LaYSbO2 (I4mm), neutral lanthanum-on-yttrium antisite, 25-atom supercell; HSE06; N(E) within ~0.4 eV of EF 0.137 states/eV per atom
Mg-Ga-Sn compound Mg14GaSn (Amm2), neutral hydrogen interstitial defect, 32-atom supercell; HSE03; N(E) within ~0.4 eV of EF 0.342 states/eV per atom
TaReSi (P31m); PBEsol; N(E) within ~0.4 eV of EF 0.542 states/eV per atom
zirconium silicide Zr5Si4 (P63/mcm), neutral silicon-site vacancy (8-fold site), 36-atom supercell; BEEF-vdW; N(E) within ~0.4 eV of EF 0.565 states/eV per atom
V2W5C2N5 (P3m1), substitutional titanium impurity at the tungsten site (site 3 of 5), Ti doping level: 6.67%; HSE06; N(E) within ~0.4 eV of EF 0.251 states/eV per atom
V-Mo compound V10Mo (C2/m); r²SCAN; N(E) within ~0.4 eV of EF 1.442 states/eV per atom
Rh-Pt-Cu compound RhPtCu2 (P4/mmm); HSE06; N(E) within ~0.4 eV of EF 0.906 states/eV per atom
Pt-Au compound PtAu (P4/nmm), neutral platinum-site vacancy, 36-atom supercell; r²SCAN; N(E) within ~0.4 eV of EF 0.790 states/eV per atom
In6Ga2N5As3 (P3m1); r2SCAN+D3(BJ); N(E) within ~0.4 eV of EF 0.096 states/eV per atom
Ba2CaPt7B2 (C2/m), neutral Pt vacancy (12-fold site), 36-atom cell; HSE06; N(E) within ~0.4 eV of EF 0.200 states/eV per atom
rock-salt YTe; optPBE-vdW; N(E) within ~0.4 eV of EF 0.588 states/eV per atom; isotropic shear modulus μ (Hill approximation) 21.02 GPa; E_VRH 56.61 GPa; C11 149.7 GPa; C12 17.51 GPa; C44 7.24 GPa
V-Ru-Co compound V6RuCo (Pm-3); HSE06; N(E) within ~0.4 eV of EF 0.518 states/eV per atom
tungsten rhenium selenide WReSe4 (Pmmn); r²SCAN; N(E) within ~0.4 eV of EF 0.367 states/eV per atom
Sc3SiC (Pm-3m), In substituting for Si, 25% In; LDA; N(E) within ~0.4 eV of EF 0.375 states/eV per atom
Ta2Mo2S3Se5 (P3m1), neutral tantalum-on-molybdenum antisite (site 2 of 2), 36-atom supercell; HSE06; N(E) within ~0.4 eV of EF 0.377 states/eV per atom
Nb-Au compound Nb3Au2 (I4/mmm), substitutional arsenic impurity at the gold site, 1 in every 10 substituted; OFR2; N(E) within ~0.4 eV of EF 0.615 states/eV per atom
Ti4MoC4N (R-3m), neutral N interstitial, 40-atom cell; PBEsol; N(E) within ~0.4 eV of EF 0.297 states/eV per atom
TaMoS3Se (Cm), substitutional fluorine impurity at the sulfur site (site 1 of 3), 1 in every 18 substituted; rVV10; N(E) within ~0.4 eV of EF 0.488 states/eV per atom
potassium hafnium tantalum oxide K2HfTaO6 (Fm-3m), neutral hafnium-site vacancy, 40-atom supercell; r²SCAN; N(E) within ~0.4 eV of EF 0.761 states/eV per atom
niobium nickel silicide NbNi2Si2 (I4/mmm), neutral niobium-on-nickel antisite, 25-atom supercell; r²SCAN; N(E) within ~0.4 eV of EF 0.465 states/eV per atom
6R-TaSe2 (R3m), P substituting for Se (site 1 of 4), 1 in 16; HISS (remark: doubtful: the cells may differ in a second way, such as a distortion that only some of them made, so their differences needn't come from the stated change); N(E) within ~0.4 eV of EF 0.372 states/eV per atom
L12 TiAl3; rMS-RPBEl; N(E) within ~0.4 eV of EF 0.543 states/eV per atom
zirconium titanium sulfide ZrTi4S10 (P-3m1), substitutional arsenic impurity at the sulfur site (site 3 of 5), 1 in every 30 substituted; rVV10; N(E) within ~0.4 eV of EF 0.308 states/eV per atom
yttrium platinum phosphide YPt3P (Pm), substitutional selenium impurity at the phosphorus site, 1 in every 6 substituted; MS-B86bl; N(E) within ~0.4 eV of EF 0.460 states/eV per atom